Within rev-vdW-DF2, chd* → cyclo[CH₂CHCHCHCHCH]* + H* over ruthenium (0001) precovered with 4.9 C₂H₅ adsorbates per nm² (1.02 nm² cell, chd: 1,3-cyclohexadiene) (remark: the layer has a lower arrangement that the search missed; the layer rearranges into a higher form than its reference, and a lower one may exist; the search may have missed a lower arrangement of the layer) is found to have a C-H distance in the transition state (breaking bond) of 1.37 Å, a magnitude of the transition state's imaginary frequency (rigid slab) of 607 cm-1, a net Bader charge on the adsorbate in the transition state of -0.42 e and a zero-point correction to the forward barrier of -0.11 eV.
Within rev-vdW-DF2, the reaction Rh(EtCp)(cod)* + O* → Rh(cyclo[C(CHCH3)CHCHCHCH])(cod)* + OH* on Rh(100) (cod: 1,5-cyclooctadiene) is found to have a C-H distance in the transition state (breaking bond) of 1.44 Å, a H-O distance in the transition state (forming bond) of 1.40 Å, a magnitude of the transition state's imaginary frequency (rigid slab) of 1417 cm-1, a net Bader charge on the adsorbate in the transition state of -0.53 e and a zero-point correction to the forward barrier of -0.11 eV.